- copper (110) surface, bare before adsorption, with 5.6 × 10¹⁴ Cl atoms/cm² adsorbed, 0.72 nm² surface cell: RPBE//r2SCAN+rVV10 (remark: r2SCAN+rVV10 missed its lab check on level shifts) WF 5.73 eV, change in work function from the unmodified surface 1.43 eV
- Ag (Fm-3m), self-supporting film (orientation (110), thickness 3.05 nm), 21 monolayers: PBEsol on rescaled r2SCAN geometries (remark: this method missed its lab check on elements' work functions) work function Φ 4.27 eV
- MoSi2 (I4/mmm), self-supporting film (orientation (001), thickness 1.17 nm), 9-atomic-layer slab, Si-terminated on both sides, unrelaxed spacing of 1.29 Å to the subsurface Mo layer, ordered Cl adlayer of 9.7 atoms/nm² on the top surface: RPBE on rescaled r2SCAN geometries (remark: this method missed its lab check on elements' work functions) work function Φ averaged over both faces 4.80 eV
- pseudomorphic Nb on Mo(110), 1 monolayer: r2SCAN+rVV10 WF 4.72 eV, shortest interfacial bond length to substrate Mo 2.76 Å, atoms-in-molecules (AIM) charge per atom of the first layer 0.11 e, absolute value of the Hirshfeld-projected spin moment per atom, top layer 0.00 μB, d-band center of the top layer relative to the Fermi level 0.80 eV
- PF3(ads) on CoSi(100), mixed Co–Si termination, surface cell area 1.17 nm²: rev-vdW-DF2 (remark: at best metastable in rev-vdW-DF2; a forced packing, past saturation) Φ at 6.0 adsorbates per nm² 5.58 eV, mean Bader charge per adsorbate at 6.0 per nm² -0.05 e
- Ru (P63/mmc), free-standing 1.71 nm thick (0001) film, 8 atomic layers, with 7.9 F atoms/nm² adsorbed in an ordered layer on the top face: PBEsol on rescaled r2SCAN geometries (remark: this method missed its lab check on elements' work functions) work function Φ averaged over both faces 5.70 eV
- overlayer of CH3C on Si-terminated C54-phase TiSi2(111), surface cell area 1.36 nm²: rev-vdW-DF2 (remark: the surface itself rearranges) Φ at 7.3 adsorbates per nm² 3.85 eV, mean Bader charge per adsorbate at 7.3 per nm² -1.73 e, Φ at 9.5 adsorbates per nm² 3.69 eV, mean Bader charge per adsorbate at 9.5 per nm² -1.70 e, Φ at 11.0 adsorbates per nm² 3.59 eV, mean Bader charge per adsorbate at 11.0 per nm² -1.63 e
- Ni(111) with an adlayer of B atoms, surface cell area 0.85 nm²: rev-vdW-DF2 (remark: the surface itself rearranges; may be far too high, as forms that rebuild the surface were set aside; the thin slab's top layer has slid) Φ at 15.3 adsorbates per nm² 5.26 eV, mean Bader charge per adsorbate at 15.3 per nm² -0.09 e
- molybdenum (110) surface, bare before adsorption, with 7.2 × 10¹⁴ Br atoms/cm² adsorbed, 0.84 nm² surface cell: r2SCAN+rVV10 (remark: this method missed its lab check on level shifts) WF 4.35 eV, change in work function from the unmodified surface -0.31 eV
- rhodium (100) surface, bare before adsorption, with 27.9 × 10¹⁴ O atoms/cm² adsorbed, 1.15 nm² surface cell: r2SCAN+rVV10 (remark: a rebuilt layer, which a real surface needn't reach; its electronic state is in doubt; this method missed its lab check on level shifts) WF 7.29 eV, change in work function from the unmodified surface 2.09 eV
- one Li atom on free-standing monolayer graphene with a single C vacancy at 4% biaxial stretching, as-landed position, N_sheet = 71 with PBC: r2SCAN+rVV10 WF, atom side 4.18 eV
- one K atom on free-standing graphene with a six-atom hole (one ring), where it lands, in a periodic sheet of 66 atoms: r2SCAN+rVV10 WF, atom side 3.90 eV
- Ni2Si (Pnma), free-standing [001] NW (diameter 0.48 nm), wire stoichiometry Ni8Si4, 12 atoms in the 1D unit cell: PBEsol on rescaled r2SCAN geometries (remark: this method missed its lab check on elements' work functions) work function Φ 4.77 eV
- an adlayer of CHC on Si-terminated Mo3Si(110), 1.35 nm² cell: rev-vdW-DF2 Φ at 0.7 adsorbates per nm² 4.71 eV, mean Bader charge per adsorbate at 0.7 per nm² -1.98 e, Φ at 3.0 adsorbates per nm² 4.44 eV, mean Bader charge per adsorbate at 3.0 per nm² -1.87 e, Φ at 4.4 adsorbates per nm² 4.29 eV, mean Bader charge per adsorbate at 4.4 per nm² -1.93 e
- SiF adlayer on the Pt(111) surface, surface cell area 1.29 nm²: rev-vdW-DF2 Φ at 0.8 adsorbates per nm² 5.95 eV, mean Bader charge per adsorbate at 0.8 per nm² 1.35 e, Φ at 2.3 adsorbates per nm² 5.92 eV, mean Bader charge per adsorbate at 2.3 per nm² 1.35 e, Φ at 4.7 adsorbates per nm² 6.14 eV, mean Bader charge per adsorbate at 4.7 per nm² 1.31 e
- OH(ads) on RhAl(110), mixed Al–Rh termination, surface cell area 1.01 nm²: rev-vdW-DF2 (remark: the surface itself rearranges; may be far too high, as forms that rebuild the surface were set aside) Φ at 15.8 adsorbates per nm² 4.26 eV, mean Bader charge per adsorbate at 15.8 per nm² -0.83 e